DFT results

When the He–Na pair (neutral atoms, isolated) (lowest electronic state found, the interaction energy over the bare nuclei's repulsion) is calculated with scalar-relativistic r²SCAN (remark: not checked against measurements), the V(r)/[Z₁Z₂e²/(4πε₀r)] at a separation of 0.05 Å is 0.733, the V(r)/[Z₁Z₂e²/(4πε₀r)] at a separation of 0.07 Å is 0.661, the V(r)/[Z₁Z₂e²/(4πε₀r)] at a separation of 0.1 Å is 0.573, the V(r)/[Z₁Z₂e²/(4πε₀r)] at a separation of 0.125 Å is 0.509, the V(r)/[Z₁Z₂e²/(4πε₀r)] at a separation of 0.15 Å is 0.453 and the V(r)/[Z₁Z₂e²/(4πε₀r)] at a separation of 0.2 Å is 0.357.
When the He–Kr pair (neutral atoms, isolated) (lowest electronic state found, the interaction energy over the bare nuclei's repulsion) is calculated with scalar-relativistic r²SCAN (remark: this method missed its lab check on noble gases' repulsion below 80 eV), the V(r)/[Z₁Z₂e²/(4πε₀r)] at a separation of 0.7 Å is 0.0494, the V(r)/[Z₁Z₂e²/(4πε₀r)] at a separation of 0.8 Å is 0.0377, the V(r)/[Z₁Z₂e²/(4πε₀r)] at a separation of 0.9 Å is 0.0301, the V(r)/[Z₁Z₂e²/(4πε₀r)] at a separation of 1 Å is 0.0246, the V(r)/[Z₁Z₂e²/(4πε₀r)] at a separation of 1.1 Å is 0.0200 and the V(r)/[Z₁Z₂e²/(4πε₀r)] at a separation of 1.2 Å is 0.0161.
We ran scalar-relativistic r²SCAN on the Br–Pb pair (neutral atoms, isolated) (lowest electronic state found, the interaction energy over the bare nuclei's repulsion) (remark: not checked against measurements; lacks spin-orbit coupling, which matters here) and found that its V(r)/[Z₁Z₂e²/(4πε₀r)] at a separation of 1.8 Å is 0.000292, its V(r)/[Z₁Z₂e²/(4πε₀r)] at a separation of 2 Å is 2.93e-05, its V(r)/[Z₁Z₂e²/(4πε₀r)] at a separation of 2.2 Å is -0.000115 and its V(r)/[Z₁Z₂e²/(4πε₀r)] at a separation of 2.4 Å is -0.000189.
We ran scalar-relativistic r²SCAN on an isolated pair of neutral W and Ir atoms (lowest electronic state found, the interaction energy over the bare nuclei's repulsion) (remark: not checked against measurements; lacks spin-orbit coupling, which matters here) and found that its V(r)/[Z₁Z₂e²/(4πε₀r)] at a separation of 1.1 Å is 0.00230, its V(r)/[Z₁Z₂e²/(4πε₀r)] at a separation of 1.2 Å is 0.00150, its V(r)/[Z₁Z₂e²/(4πε₀r)] at a separation of 1.3 Å is 0.000955, its V(r)/[Z₁Z₂e²/(4πε₀r)] at a separation of 1.4 Å is 0.000581, its V(r)/[Z₁Z₂e²/(4πε₀r)] at a separation of 1.5 Å is 0.000326 and its V(r)/[Z₁Z₂e²/(4πε₀r)] at a separation of 1.6 Å is 0.000154.
When an isolated pair of neutral H and Sr atoms (lowest electronic state found, the interaction energy over the bare nuclei's repulsion) is calculated with scalar-relativistic r²SCAN (remark: not checked against measurements), the V(r)/[Z₁Z₂e²/(4πε₀r)] at a separation of 0.25 Å is 0.229, the V(r)/[Z₁Z₂e²/(4πε₀r)] at a separation of 0.3 Å is 0.189, the V(r)/[Z₁Z₂e²/(4πε₀r)] at a separation of 0.35 Å is 0.159, the V(r)/[Z₁Z₂e²/(4πε₀r)] at a separation of 0.4 Å is 0.136, the V(r)/[Z₁Z₂e²/(4πε₀r)] at a separation of 0.45 Å is 0.116 and the V(r)/[Z₁Z₂e²/(4πε₀r)] at a separation of 0.5 Å is 0.0992.
We ran scalar-relativistic r²SCAN on the Al–Si pair (neutral atoms, isolated) (lowest electronic state found, the interaction energy over the bare nuclei's repulsion) (remark: not checked against measurements) and found that its V(r)/[Z₁Z₂e²/(4πε₀r)] at a separation of 0.4 Å is 0.135, its V(r)/[Z₁Z₂e²/(4πε₀r)] at a separation of 0.45 Å is 0.117, its V(r)/[Z₁Z₂e²/(4πε₀r)] at a separation of 0.5 Å is 0.101, its V(r)/[Z₁Z₂e²/(4πε₀r)] at a separation of 0.6 Å is 0.0685, its V(r)/[Z₁Z₂e²/(4πε₀r)] at a separation of 0.7 Å is 0.0471 and its V(r)/[Z₁Z₂e²/(4πε₀r)] at a separation of 0.8 Å is 0.0335.
We ran scalar-relativistic r²SCAN on the Na–Zr pair (neutral atoms, isolated) (lowest electronic state found, the interaction energy over the bare nuclei's repulsion) (remark: not checked against measurements) and found that its V(r)/[Z₁Z₂e²/(4πε₀r)] at a separation of 0.2 Å is 0.264, its V(r)/[Z₁Z₂e²/(4πε₀r)] at a separation of 0.25 Å is 0.205, its V(r)/[Z₁Z₂e²/(4πε₀r)] at a separation of 0.3 Å is 0.161, its V(r)/[Z₁Z₂e²/(4πε₀r)] at a separation of 0.35 Å is 0.128, its V(r)/[Z₁Z₂e²/(4πε₀r)] at a separation of 0.4 Å is 0.104 and its V(r)/[Z₁Z₂e²/(4πε₀r)] at a separation of 0.45 Å is 0.0863.
When the Fe–Re pair (neutral atoms, isolated) (lowest electronic state found, the interaction energy over the bare nuclei's repulsion) is calculated with scalar-relativistic r²SCAN (remark: not checked against measurements), the V(r)/[Z₁Z₂e²/(4πε₀r)] at a separation of 0.7 Å is 0.0174, the V(r)/[Z₁Z₂e²/(4πε₀r)] at a separation of 0.8 Å is 0.0110 and the V(r)/[Z₁Z₂e²/(4πε₀r)] at a separation of 0.9 Å is 0.00707.
We ran scalar-relativistic r²SCAN on the Al–Zr pair (neutral atoms, isolated) (lowest electronic state found, the interaction energy over the bare nuclei's repulsion) (remark: not checked against measurements; r2SCAN's free Zr atom has a configuration that isn't the lowest in CCSD(T)) and found that its V(r)/[Z₁Z₂e²/(4πε₀r)] at a separation of 0.9 Å is 0.0187, its V(r)/[Z₁Z₂e²/(4πε₀r)] at a separation of 1 Å is 0.0142, its V(r)/[Z₁Z₂e²/(4πε₀r)] at a separation of 1.1 Å is 0.0104, its V(r)/[Z₁Z₂e²/(4πε₀r)] at a separation of 1.2 Å is 0.00749, its V(r)/[Z₁Z₂e²/(4πε₀r)] at a separation of 1.3 Å is 0.00532 and its V(r)/[Z₁Z₂e²/(4πε₀r)] at a separation of 1.4 Å is 0.00377.
We ran scalar-relativistic r²SCAN on an isolated system of two neutral scandium atoms (lowest electronic state found, the interaction energy over the bare nuclei's repulsion) (remark: not checked against measurements) and found that its V(r)/[Z₁Z₂e²/(4πε₀r)] at a separation of 1.1 Å is 0.00876, its V(r)/[Z₁Z₂e²/(4πε₀r)] at a separation of 1.2 Å is 0.00624, its V(r)/[Z₁Z₂e²/(4πε₀r)] at a separation of 1.3 Å is 0.00436, its V(r)/[Z₁Z₂e²/(4πε₀r)] at a separation of 1.4 Å is 0.00295, its V(r)/[Z₁Z₂e²/(4πε₀r)] at a separation of 1.5 Å is 0.00192 and its V(r)/[Z₁Z₂e²/(4πε₀r)] at a separation of 1.6 Å is 0.00117.
When the Cl–I pair (neutral atoms, isolated) (lowest electronic state found, the interaction energy over the bare nuclei's repulsion) is calculated with scalar-relativistic r²SCAN (remark: not checked against measurements), the V(r)/[Z₁Z₂e²/(4πε₀r)] at a separation of 1.2 Å is 0.00697, the V(r)/[Z₁Z₂e²/(4πε₀r)] at a separation of 1.3 Å is 0.00497, the V(r)/[Z₁Z₂e²/(4πε₀r)] at a separation of 1.4 Å is 0.00343, the V(r)/[Z₁Z₂e²/(4πε₀r)] at a separation of 1.5 Å is 0.00227, the V(r)/[Z₁Z₂e²/(4πε₀r)] at a separation of 1.6 Å is 0.00142 and the V(r)/[Z₁Z₂e²/(4πε₀r)] at a separation of 1.8 Å is 0.000355.
We ran scalar-relativistic r²SCAN on the Rh–Cd pair (neutral atoms, isolated) (lowest electronic state found, the interaction energy over the bare nuclei's repulsion) (remark: not checked against measurements) and found that its V(r)/[Z₁Z₂e²/(4πε₀r)] at a separation of 1.4 Å is 0.00188, its V(r)/[Z₁Z₂e²/(4πε₀r)] at a separation of 1.5 Å is 0.00130, its V(r)/[Z₁Z₂e²/(4πε₀r)] at a separation of 1.6 Å is 0.000884, its V(r)/[Z₁Z₂e²/(4πε₀r)] at a separation of 1.8 Å is 0.000377, its V(r)/[Z₁Z₂e²/(4πε₀r)] at a separation of 2 Å is 0.000117 and its V(r)/[Z₁Z₂e²/(4πε₀r)] at a separation of 2.2 Å is -8.33e-06.
We ran scalar-relativistic r²SCAN on an isolated pair of neutral Ar and K atoms (lowest electronic state found, the interaction energy over the bare nuclei's repulsion) (remark: not checked against measurements) and found that its V(r)/[Z₁Z₂e²/(4πε₀r)] at a separation of 0.15 Å is 0.360, its V(r)/[Z₁Z₂e²/(4πε₀r)] at a separation of 0.2 Å is 0.276, its V(r)/[Z₁Z₂e²/(4πε₀r)] at a separation of 0.25 Å is 0.221, its V(r)/[Z₁Z₂e²/(4πε₀r)] at a separation of 0.3 Å is 0.181, its V(r)/[Z₁Z₂e²/(4πε₀r)] at a separation of 0.35 Å is 0.145 and its V(r)/[Z₁Z₂e²/(4πε₀r)] at a separation of 0.4 Å is 0.118.
We ran scalar-relativistic r²SCAN on the Cd–Pt pair (neutral atoms, isolated) (lowest electronic state found, the interaction energy over the bare nuclei's repulsion) (remark: not checked against measurements; lacks spin-orbit coupling, which matters here) and found that its V(r)/[Z₁Z₂e²/(4πε₀r)] at a separation of 1.8 Å is 0.000230, its V(r)/[Z₁Z₂e²/(4πε₀r)] at a separation of 2 Å is 4.96e-05, its V(r)/[Z₁Z₂e²/(4πε₀r)] at a separation of 2.2 Å is -2.92e-05 and its V(r)/[Z₁Z₂e²/(4πε₀r)] at a separation of 2.4 Å is -5.72e-05.
We ran scalar-relativistic r²SCAN on the N–As pair (neutral atoms, isolated) (lowest electronic state found, the interaction energy over the bare nuclei's repulsion) (remark: not checked against measurements) and found that its V(r)/[Z₁Z₂e²/(4πε₀r)] at a separation of 0.125 Å is 0.410, its V(r)/[Z₁Z₂e²/(4πε₀r)] at a separation of 0.15 Å is 0.354, its V(r)/[Z₁Z₂e²/(4πε₀r)] at a separation of 0.2 Å is 0.269, its V(r)/[Z₁Z₂e²/(4πε₀r)] at a separation of 0.25 Å is 0.213, its V(r)/[Z₁Z₂e²/(4πε₀r)] at a separation of 0.3 Å is 0.174 and its V(r)/[Z₁Z₂e²/(4πε₀r)] at a separation of 0.35 Å is 0.139.
When an isolated pair of neutral In and Tl atoms (lowest electronic state found, the interaction energy over the bare nuclei's repulsion) is calculated with scalar-relativistic r²SCAN (remark: not checked against measurements), the V(r)/[Z₁Z₂e²/(4πε₀r)] at a separation of 0.4 Å is 0.0606, the V(r)/[Z₁Z₂e²/(4πε₀r)] at a separation of 0.45 Å is 0.0477, the V(r)/[Z₁Z₂e²/(4πε₀r)] at a separation of 0.5 Å is 0.0383, the V(r)/[Z₁Z₂e²/(4πε₀r)] at a separation of 0.6 Å is 0.0259, the V(r)/[Z₁Z₂e²/(4πε₀r)] at a separation of 0.7 Å is 0.0175 and the V(r)/[Z₁Z₂e²/(4πε₀r)] at a separation of 0.8 Å is 0.0119.
When an isolated system of two neutral sulfur atoms (lowest electronic state found, the interaction energy over the bare nuclei's repulsion) is calculated with scalar-relativistic r²SCAN (remark: not checked against measurements), the V(r)/[Z₁Z₂e²/(4πε₀r)] at a separation of 0.45 Å is 0.107, the V(r)/[Z₁Z₂e²/(4πε₀r)] at a separation of 0.5 Å is 0.0877, the V(r)/[Z₁Z₂e²/(4πε₀r)] at a separation of 0.6 Å is 0.0619, the V(r)/[Z₁Z₂e²/(4πε₀r)] at a separation of 0.7 Å is 0.0459, the V(r)/[Z₁Z₂e²/(4πε₀r)] at a separation of 0.8 Å is 0.0351 and the V(r)/[Z₁Z₂e²/(4πε₀r)] at a separation of 0.9 Å is 0.0264.
We ran scalar-relativistic r²SCAN on an isolated pair of neutral Cl and Tl atoms (lowest electronic state found, the interaction energy over the bare nuclei's repulsion) (remark: not checked against measurements; lacks spin-orbit coupling, which matters here) and found that its V(r)/[Z₁Z₂e²/(4πε₀r)] at a separation of 1 Å is 0.00793, its V(r)/[Z₁Z₂e²/(4πε₀r)] at a separation of 1.1 Å is 0.00569, its V(r)/[Z₁Z₂e²/(4πε₀r)] at a separation of 1.2 Å is 0.00409, its V(r)/[Z₁Z₂e²/(4πε₀r)] at a separation of 1.3 Å is 0.00291, its V(r)/[Z₁Z₂e²/(4πε₀r)] at a separation of 1.4 Å is 0.00202 and its V(r)/[Z₁Z₂e²/(4πε₀r)] at a separation of 1.5 Å is 0.00134.
When the Be–Sc pair (neutral atoms, isolated) (lowest electronic state found, the interaction energy over the bare nuclei's repulsion) is calculated with scalar-relativistic r²SCAN (remark: not checked against measurements), the V(r)/[Z₁Z₂e²/(4πε₀r)] at a separation of 1.3 Å is 0.00743, the V(r)/[Z₁Z₂e²/(4πε₀r)] at a separation of 1.4 Å is 0.00576, the V(r)/[Z₁Z₂e²/(4πε₀r)] at a separation of 1.5 Å is 0.00446, the V(r)/[Z₁Z₂e²/(4πε₀r)] at a separation of 1.6 Å is 0.00337, the V(r)/[Z₁Z₂e²/(4πε₀r)] at a separation of 1.8 Å is 0.00149 and the V(r)/[Z₁Z₂e²/(4πε₀r)] at a separation of 2 Å is -0.000261.
We ran scalar-relativistic r²SCAN on the H–Ta pair (neutral atoms, isolated) (lowest electronic state found, the interaction energy over the bare nuclei's repulsion) (remark: not checked against measurements) and found that its V(r)/[Z₁Z₂e²/(4πε₀r)] at a separation of 0.07 Å is 0.533, its V(r)/[Z₁Z₂e²/(4πε₀r)] at a separation of 0.1 Å is 0.434, its V(r)/[Z₁Z₂e²/(4πε₀r)] at a separation of 0.125 Å is 0.372, its V(r)/[Z₁Z₂e²/(4πε₀r)] at a separation of 0.15 Å is 0.321, its V(r)/[Z₁Z₂e²/(4πε₀r)] at a separation of 0.2 Å is 0.239 and its V(r)/[Z₁Z₂e²/(4πε₀r)] at a separation of 0.25 Å is 0.180.
When the Zr–Pb pair (neutral atoms, isolated) (lowest electronic state found, the interaction energy over the bare nuclei's repulsion) is calculated with scalar-relativistic r²SCAN (remark: not checked against measurements), the V(r)/[Z₁Z₂e²/(4πε₀r)] at a separation of 0.8 Å is 0.0126, the V(r)/[Z₁Z₂e²/(4πε₀r)] at a separation of 0.9 Å is 0.00869 and the V(r)/[Z₁Z₂e²/(4πε₀r)] at a separation of 1 Å is 0.00613.
When the F–Au pair (neutral atoms, isolated) (lowest electronic state found, the interaction energy over the bare nuclei's repulsion) is calculated with scalar-relativistic r²SCAN (remark: not checked against measurements), the V(r)/[Z₁Z₂e²/(4πε₀r)] at a separation of 0.6 Å is 0.0343, the V(r)/[Z₁Z₂e²/(4πε₀r)] at a separation of 0.7 Å is 0.0229, the V(r)/[Z₁Z₂e²/(4πε₀r)] at a separation of 0.8 Å is 0.0155, the V(r)/[Z₁Z₂e²/(4πε₀r)] at a separation of 0.9 Å is 0.0105, the V(r)/[Z₁Z₂e²/(4πε₀r)] at a separation of 1 Å is 0.00702 and the V(r)/[Z₁Z₂e²/(4πε₀r)] at a separation of 1.1 Å is 0.00452.
We ran scalar-relativistic r²SCAN on an isolated pair of neutral N and Sr atoms (lowest electronic state found, the interaction energy over the bare nuclei's repulsion) (remark: not checked against measurements) and found that its V(r)/[Z₁Z₂e²/(4πε₀r)] at a separation of 0.45 Å is 0.0917, its V(r)/[Z₁Z₂e²/(4πε₀r)] at a separation of 0.5 Å is 0.0758, its V(r)/[Z₁Z₂e²/(4πε₀r)] at a separation of 0.6 Å is 0.0532, its V(r)/[Z₁Z₂e²/(4πε₀r)] at a separation of 0.7 Å is 0.0372, its V(r)/[Z₁Z₂e²/(4πε₀r)] at a separation of 0.8 Å is 0.0252 and its V(r)/[Z₁Z₂e²/(4πε₀r)] at a separation of 0.9 Å is 0.0167.
We ran scalar-relativistic r²SCAN on the K–Tl pair (neutral atoms, isolated) (lowest electronic state found, the interaction energy over the bare nuclei's repulsion) (remark: not checked against measurements) and found that its V(r)/[Z₁Z₂e²/(4πε₀r)] at a separation of 0.3 Å is 0.120, its V(r)/[Z₁Z₂e²/(4πε₀r)] at a separation of 0.35 Å is 0.0942, its V(r)/[Z₁Z₂e²/(4πε₀r)] at a separation of 0.4 Å is 0.0745, its V(r)/[Z₁Z₂e²/(4πε₀r)] at a separation of 0.45 Å is 0.0595, its V(r)/[Z₁Z₂e²/(4πε₀r)] at a separation of 0.5 Å is 0.0483 and its V(r)/[Z₁Z₂e²/(4πε₀r)] at a separation of 0.6 Å is 0.0330.
We ran scalar-relativistic r²SCAN on the Ni–Cu pair (neutral atoms, isolated) (lowest electronic state found, the interaction energy over the bare nuclei's repulsion) (remark: not checked against measurements) and found that its V(r)/[Z₁Z₂e²/(4πε₀r)] at a separation of 0.6 Å is 0.0335, its V(r)/[Z₁Z₂e²/(4πε₀r)] at a separation of 0.7 Å is 0.0227, its V(r)/[Z₁Z₂e²/(4πε₀r)] at a separation of 0.8 Å is 0.0156, its V(r)/[Z₁Z₂e²/(4πε₀r)] at a separation of 0.9 Å is 0.0106, its V(r)/[Z₁Z₂e²/(4πε₀r)] at a separation of 1 Å is 0.00700 and its V(r)/[Z₁Z₂e²/(4πε₀r)] at a separation of 1.1 Å is 0.00459.
We ran scalar-relativistic r²SCAN on the Li–Ir pair (neutral atoms, isolated) (lowest electronic state found, the interaction energy over the bare nuclei's repulsion) (remark: not checked against measurements) and found that its V(r)/[Z₁Z₂e²/(4πε₀r)] at a separation of 0.125 Å is 0.359, its V(r)/[Z₁Z₂e²/(4πε₀r)] at a separation of 0.15 Å is 0.306, its V(r)/[Z₁Z₂e²/(4πε₀r)] at a separation of 0.2 Å is 0.225, its V(r)/[Z₁Z₂e²/(4πε₀r)] at a separation of 0.25 Å is 0.172, its V(r)/[Z₁Z₂e²/(4πε₀r)] at a separation of 0.3 Å is 0.135 and its V(r)/[Z₁Z₂e²/(4πε₀r)] at a separation of 0.35 Å is 0.108.
When an isolated pair of neutral Mn and Fe atoms (lowest electronic state found, the interaction energy over the bare nuclei's repulsion) is calculated with scalar-relativistic r²SCAN (remark: not checked against measurements), the V(r)/[Z₁Z₂e²/(4πε₀r)] at a separation of 1.1 Å is 0.00353, the V(r)/[Z₁Z₂e²/(4πε₀r)] at a separation of 1.2 Å is 0.00210, the V(r)/[Z₁Z₂e²/(4πε₀r)] at a separation of 1.3 Å is 0.00125, the V(r)/[Z₁Z₂e²/(4πε₀r)] at a separation of 1.4 Å is 0.000772, the V(r)/[Z₁Z₂e²/(4πε₀r)] at a separation of 1.5 Å is 0.000479 and the V(r)/[Z₁Z₂e²/(4πε₀r)] at a separation of 1.6 Å is 0.000334.
We ran scalar-relativistic r²SCAN on the C–O pair (neutral atoms, isolated) (lowest electronic state found, the interaction energy over the bare nuclei's repulsion) (remark: not checked against measurements) and found that its V(r)/[Z₁Z₂e²/(4πε₀r)] at a separation of 0.25 Å is 0.269, its V(r)/[Z₁Z₂e²/(4πε₀r)] at a separation of 0.3 Å is 0.220, its V(r)/[Z₁Z₂e²/(4πε₀r)] at a separation of 0.35 Å is 0.185, its V(r)/[Z₁Z₂e²/(4πε₀r)] at a separation of 0.4 Å is 0.156, its V(r)/[Z₁Z₂e²/(4πε₀r)] at a separation of 0.45 Å is 0.126 and its V(r)/[Z₁Z₂e²/(4πε₀r)] at a separation of 0.5 Å is 0.0990.
We ran scalar-relativistic r²SCAN on the Li–In pair (neutral atoms, isolated) (lowest electronic state found, the interaction energy over the bare nuclei's repulsion) (remark: not checked against measurements) and found that its V(r)/[Z₁Z₂e²/(4πε₀r)] at a separation of 0.35 Å is 0.143, its V(r)/[Z₁Z₂e²/(4πε₀r)] at a separation of 0.4 Å is 0.115, its V(r)/[Z₁Z₂e²/(4πε₀r)] at a separation of 0.45 Å is 0.0944, its V(r)/[Z₁Z₂e²/(4πε₀r)] at a separation of 0.5 Å is 0.0787, its V(r)/[Z₁Z₂e²/(4πε₀r)] at a separation of 0.6 Å is 0.0568 and its V(r)/[Z₁Z₂e²/(4πε₀r)] at a separation of 0.7 Å is 0.0415.
When the Sc–Mn pair (neutral atoms, isolated) (lowest electronic state found, the interaction energy over the bare nuclei's repulsion) is calculated with scalar-relativistic r²SCAN (remark: not checked against measurements), the V(r)/[Z₁Z₂e²/(4πε₀r)] at a separation of 0.5 Å is 0.0659, the V(r)/[Z₁Z₂e²/(4πε₀r)] at a separation of 0.6 Å is 0.0420, the V(r)/[Z₁Z₂e²/(4πε₀r)] at a separation of 0.7 Å is 0.0262, the V(r)/[Z₁Z₂e²/(4πε₀r)] at a separation of 0.8 Å is 0.0168, the V(r)/[Z₁Z₂e²/(4πε₀r)] at a separation of 0.9 Å is 0.0110 and the V(r)/[Z₁Z₂e²/(4πε₀r)] at a separation of 1 Å is 0.00729.
We ran scalar-relativistic r²SCAN on the K–Ta pair (neutral atoms, isolated) (lowest electronic state found, the interaction energy over the bare nuclei's repulsion) (remark: not checked against measurements; lacks spin-orbit coupling, which matters here) and found that its V(r)/[Z₁Z₂e²/(4πε₀r)] at a separation of 1.6 Å is 0.00100, its V(r)/[Z₁Z₂e²/(4πε₀r)] at a separation of 1.8 Å is 0.000504, its V(r)/[Z₁Z₂e²/(4πε₀r)] at a separation of 2 Å is 0.000255, its V(r)/[Z₁Z₂e²/(4πε₀r)] at a separation of 2.2 Å is 0.000117, its V(r)/[Z₁Z₂e²/(4πε₀r)] at a separation of 2.4 Å is 1.85e-05 and its V(r)/[Z₁Z₂e²/(4πε₀r)] at a separation of 2.6 Å is -4.87e-05.
We ran scalar-relativistic r²SCAN on the B–Pd pair (neutral atoms, isolated) (lowest electronic state found, the interaction energy over the bare nuclei's repulsion) (remark: not checked against measurements) and found that its V(r)/[Z₁Z₂e²/(4πε₀r)] at a separation of 1.5 Å is -0.00140.